DFT results

Within r2SCAN+rVV10, BaNiPaSe₄ in P2₁/m, No. 11 is found to have a mean atomic volume of 24 Å³ per atom.